Formula	System	Theory	Remark	Result
hydroxylated monoclinic HfO2(-111), with 2.3 terminal OH and 2.3 bridging OH per nm²	surface O atom (bonded to H and Hf, and to Si of the adsorbate; 0.2 Å above the adsorbate-free surface's top heavy atom) beside intact adsorbed SiMe2Cl2, coverage 0.76 per nm²	r²SCAN ΔSCF on r²SCAN+rVV10 geometries	its lab check passed, but had no case like this; partly dissociated, with a bond stretched by over 18%; at best metastable, as a reacted form is lower	E_B(O 1s) (adsorbate-free surface E_vac = 0, calibrated to one experimental line) 538.01 eV; O 1s BE shift from the substrate signal 2.81 eV; initial-state component of the O 1s binding energy shift with respect to the substrate line 1.59 eV; O 1s core-level shift from the substrate line (final-state part only) 1.22 eV
hydroxylated wurtzite ZnO(0001), with 5.6 bridging OH per nm²	surface O atom (bonded to 2 Zn, and to In of the adsorbate; 0.2 Å above the adsorbate-free surface's top heavy atom) beside the adsorbed product of the step O-InEt2* + H2O → O-InEt(OH)* + C2H6 (earlier: InEt3 binds at O-H and loses Et as C2H6), coverage 0.92 per nm²	HSE06 ΔSCF on r²SCAN+rVV10 geometries	its lab check passed, but had no case like this; the slab has an unscreened polarization field; the slab's own field lowers the top's lines by roughly 0.2 eV against the substrate's; the product may have lower forms	E_B(O 1s) (adsorbate-free surface E_vac = 0, calibrated to one experimental line) 532.32 eV; O 1s BE shift from the substrate signal -0.80 eV
amorphous InGaZnO4 with 6.9 OH groups/nm²	surface O atom (bonded to H, Ga and In, and to Ga of the adsorbate; donating an H bond to O; 2.0 Å below the adsorbate-free surface's top heavy atom) beside the adsorbed product of the step O-H* + O-GaMe2* → (O)2GaMe* + CH4 (earlier: GaMe3 binds at O-H and loses Me as CH4), coverage 0.86 per nm²	PBEsol ΔSCF on r²SCAN+rVV10 geometries	its lab check passed, but had no case like this; one small patch, and a learned potential made the glass; the surface is metastable, as it has a lower form; the product may have lower forms	E_B(O 1s) (adsorbate-free surface E_vac = 0, calibrated to one experimental line) 536.14 eV; O 1s BE shift from the substrate signal 1.50 eV
hydroxylated β-Ga2O3(010) surface with 5.8 terminal and 5.8 bridging OH groups per nm²	O atom (in C2F3O2; bonded to C, and to Ga of the surface; one of 2 alike) of the adsorbed product of the step OH* + CF3COOH → O2CCF3* + H2O, coverage 0.73 per nm²	r²SCAN ΔSCF on r²SCAN+rVV10 geometries	its lab check passed, but had no case like this; the product may have lower forms	E_B(O 1s) (adsorbate-free surface E_vac = 0, calibrated to one experimental line) 537.52 eV; O 1s BE shift from the substrate signal 1.78 eV; initial-state component of the O 1s binding energy shift with respect to the substrate line 0.86 eV; O 1s core-level shift from the substrate line (final-state part only) 0.92 eV
β-Si3N4(0001) surface with 6.0 NH2 and 6.0 NH groups per nm²	O atom (in C2CoNO3; bonded to N) of the adsorbed product of the step Co(CO)3(NO) → Co(CO)2(NO)* + CO, coverage 0.67 per nm²	PBEsol ΔSCF on r²SCAN+rVV10 geometries	its lab check passed, but had no case like this; the product may have lower forms; less sure, as electrons probably drifted into a level that the hole pulls down	E_B(O 1s) (adsorbate-free surface E_vac = 0, calibrated to one experimental line) 537.17 eV
hydroxylated monoclinic ZrO2(-111), with 4.5 bridging OH per nm²	surface O atom (bonded to H and Zr, and to Hf of the adsorbate; 0.9 Å above the adsorbate-free surface's top heavy atom) beside intact adsorbed HfBr4, coverage 0.75 per nm²	PBEsol ΔSCF on r²SCAN+rVV10 geometries	its lab check passed, but had no case like this; a bond of the surface opens	E_B(O 1s) (adsorbate-free surface E_vac = 0, calibrated to one experimental line) 536.54 eV; O 1s BE shift from the substrate signal 1.71 eV
(101)-oriented α-cristobalite SiO2 with a single-silanol surface concentration of 4.9 × 10¹⁴ cm⁻²	surface O atom (bonded to Si, and to W of the adsorbate; 0.3 Å below the adsorbate-free surface's top heavy atom) beside the adsorbed product of the step O-WCl4* + AlMe3 → O-WMeCl3* + AlMe2Cl (earlier: WCl5 binds at O-H and loses Cl as HCl), coverage 0.61 per nm²	r²SCAN ΔSCF on r²SCAN+rVV10 geometries	its lab check passed, but had no case like this; the product may have lower forms	E_B(O 1s) (adsorbate-free surface E_vac = 0, calibrated to one experimental line) 537.81 eV; O 1s BE shift from the substrate signal -0.16 eV; initial-state component of the O 1s binding energy shift with respect to the substrate line 0.90 eV; O 1s core-level shift from the substrate line (final-state part only) -1.06 eV
clean (0001) surface of hexagonal La2O3	O atom (bonded to C; O-C 1.14 Å) of intact adsorbed Mo(CO)6, coverage 0.83 per nm²	PBEsol ΔSCF on r²SCAN+rVV10 geometries	its lab check passed, but had no case like this; a bond of the surface opens; a little less sure, as it converged slowly	E_B(O 1s) (adsorbate-free surface E_vac = 0, calibrated to one experimental line) 538.00 eV